Calculated properties

Q: What does HSE06 ΔSCF on r²SCAN+rVV10 geometries give for a surface O atom (bonded to 2 Si, and to C of the adsorbate; 1.8 Å below the adsorbate-free surface's top heavy atom) beside intact adsorbed CH2 on α-cristobalite SiO2(101) with 4.9 single silanols per nm² (coverage 0.61 per nm²) (remark: its lab check passed, but had no case like this; at best metastable, as a reacted form is lower)?
A: The binding energy Eb of the oxygen 1s level with respect to the vacuum level of the surface without adsorbates (calibrated to one measured line) is 539.95 eV and the O 1s core-level shift with respect to the substrate line is 2.00 eV.

Q: What does RPBE ΔSCF on r²SCAN+rVV10 geometries give for an O atom (in CH3O; bonded to C, and to 3 Ta of the surface) of reacted MeOH (split into CH3O (on Ta) and H (on Ta)) on bare Ta(110) (coverage 0.81 per nm²) (remark: other products may be lower)?
A: The O 1s binding energy (referenced to the Fermi level, calibrated to one measured line) is 532.48 eV.

Q: What does r²SCAN ΔSCF on r²SCAN+rVV10 geometries give for a surface O atom (bonded to 2 Ti, and to Si of the adsorbate; 0.2 Å above the adsorbate-free surface's top heavy atom) beside the adsorbed product of the step SiMe3(NMe2) → SiMe3* + NMe2* on clean (101) face of TiO2 in the anatase structure (areal coverage of 0.86 per square nanometer) (remark: its lab check passed, but had no case like this; the product may have lower forms)?
A: The binding energy Eb of the oxygen 1s level with respect to the vacuum level of the surface without adsorbates (calibrated to one measured line) is 536.48 eV, the O 1s core-level shift with respect to the substrate line is 0.90 eV, the initial-state part of BE(O 1s) − BE(substrate O 1s) is 0.14 eV and the final-state term of ΔEB(O 1s) relative to the substrate peak is 0.76 eV.

Task: estimate the PBEsol ΔSCF on r²SCAN+rVV10 geometries result for a surface O atom (bonded to S of the adsorbate; 1.1 Å below the adsorbate-free surface's top heavy atom) beside reacted SF4 (split into F2OS (with O from the slab, with no bond to the surface), HF (with H from the slab, with no bond to the surface) and F (on Al)) on OH-terminated amorphous Al2O3 (7.2 OH nm⁻²) (areal coverage of 0.90 per square nanometer) (remark: its lab check passed, but had no case like this; one small patch, and a learned potential made the glass; the surface is metastable, as it has a lower form; other products may be lower).
Answer: binding energy Eb of the oxygen 1s level with respect to the vacuum level of the surface without adsorbates (calibrated to one measured line) 537.85 eV and O 1s core-level shift with respect to the substrate line 1.80 eV

Task: estimate the HSE06 ΔSCF on r²SCAN+rVV10 geometries result for a surface O atom (bonded to H and 2 Ga; donating an H bond to O; 0.2 Å below the adsorbate-free surface's top heavy atom) beside reacted hexafluoroacetylacetone (enol) (split into C5HF6O2 (on Ga and O) and H (on O)) on bare β-Ga2O3 (010) surface (areal coverage of 0.73 per square nanometer) (remark: its lab check passed, but had no case like this; the surface is metastable, as it has a lower form; other products may be lower).
Answer: binding energy Eb of the oxygen 1s level with respect to the vacuum level of the surface without adsorbates (calibrated to one measured line) 537.71 eV and O 1s core-level shift with respect to the substrate line 1.42 eV

Task: estimate the HSE06 ΔSCF on r²SCAN+rVV10 geometries result for an O atom (in O3Ru; bonded to Ru, and to Si of the surface; accepting an H bond from O) of reacted RuO4 (split into O2Ru (on Si) and 2 × O (on Si)) on Si(100)-(2×1), with one OH and one H on each dimer, and every OH on the same side of the row (coverage 0.85 per nm²) (remark: its lab check passed, but had no case like this; other products may be lower; less sure, as electrons probably drifted into a level that the hole pulls down).
Answer: binding energy Eb of the oxygen 1s level with respect to the vacuum level of the surface without adsorbates (calibrated to one measured line) 534.27 eV

Q: What does PBEsol ΔSCF on r²SCAN geometries give for an O atom (bonded to 3 Al at 1.80 to 2.02 Å and 1 Ti at 2.10 Å; 2.0 Å into the amorphous Al2O3 from the electrode's outer plane) in a stack of non-crystalline Al2O3 confined between the (001) faces of two TiN electrodes (remark: atoms' shifts narrowly missed their lab check; one small model of the interface; the stack has a lower, rebuilt form; the oxide's binding energies are probably too high)?
A: The O 1s binding energy relative to the Fermi level, calibrated to one measured line is 531.81 eV.

Q: What does r²SCAN ΔSCF on r²SCAN+rVV10 geometries give for an O atom (in ClMoO2; bonded to Mo) of the adsorbed product of the step MoO2Cl2 → MoO2Cl* + Cl* on clean (100) surface of germanium with p(2×2) ordering of buckled dimers (areal coverage of 0.78 per square nanometer) (remark: its lab check passed, but had no case like this; the product may have lower forms; less sure, as electrons probably drifted into a level that the hole pulls down)?
A: The binding energy Eb of the oxygen 1s level with respect to the vacuum level of the surface without adsorbates (calibrated to one measured line) is 535.51 eV.

Task: estimate the r²SCAN ΔSCF on r²SCAN+rVV10 geometries result for a surface O atom (bonded to Hf, and to C of the adsorbate; accepting an H bond from O; 1.7 Å below the adsorbate-free surface's top heavy atom) beside intact adsorbed CF3COOH on OH-terminated amorphous HfO2 (6.7 OH nm⁻²) (areal coverage of 0.84 per square nanometer) (remark: its lab check passed, but had no case like this; one small patch, and a learned potential made the glass; at best metastable, as a reacted form is lower; a bond of the surface opens).
Answer: binding energy Eb of the oxygen 1s level with respect to the vacuum level of the surface without adsorbates (calibrated to one measured line) 536.12 eV, O 1s core-level shift with respect to the substrate line 1.77 eV, initial-state part of BE(O 1s) − BE(substrate O 1s) 0.94 eV and final-state term of ΔEB(O 1s) relative to the substrate peak 0.83 eV

Q: What does PBEsol ΔSCF on r²SCAN+rVV10 geometries give for a surface O atom (bonded to 2 Ir, and to Ta of the adsorbate; 0.5 Å above the adsorbate-free surface's top heavy atom) beside reacted Ta(NMe2)5 (split into C10H28N5Ta (on Ir and O) and 2 × H (on Ir)) on 0.25 ML O(fcc)/Ir(111)-(2×2) (areal coverage of 0.98 per square nanometer) (remark: its lab check passed, but had no case like this; other products may be lower)?
A: The O 1s binding energy (referenced to the Fermi level, calibrated to one measured line) is 529.94 eV.

Task: estimate the r²SCAN ΔSCF on r²SCAN+rVV10 geometries result for an O atom (in C5H7O2; bonded to C, and to Ru of the surface; O-C 1.31 Å, O-surface Ru 2.03 Å) of the adsorbed product of the step Cu(acac)2 → Cu(acac)* + acac* on adsorbate-free Ru(0001) (areal coverage of 0.99 per square nanometer) (remark: its lab check passed, but had no case like this; the product may have lower forms).
Answer: O 1s binding energy (referenced to the Fermi level, calibrated to one measured line) 530.54 eV

Q: What does PBEsol ΔSCF on HSE06 geometries give for the mean line of the regular O atoms inside the amorphous SiO2 in a stack of SiO2 on (110) silicon (remark: one small model of the interface)?
A: The Si-VBM-referenced O 1s binding energy Eb with single-line calibration to experiment is 532.55 eV.